Calculated properties

conversion of Ru(acac)3 adsorbed on Ru(0001) to surface-bound Ru(CH3C(O)CHC(CH2)O)(acac)2 plus one hydrogen adatom, acac: acetylacetonate / RPBE//rev-vdW-DF2 / TS energy vs. gas-phase reactant 1.29 eV
N2H4* → 2 NH2* on O-precovered Mo(110) (10.7 O/nm²), 1.12 nm² cell / optB88-vdW//rev-vdW-DF2 (remark: the same calculation in rev-vdW-DF2 missed its lab check on clean surfaces' barriers; the layer has a lower arrangement that the search missed; any barrier to entering the layer is left out) / TS energy vs. gas-phase reactant -1.11 eV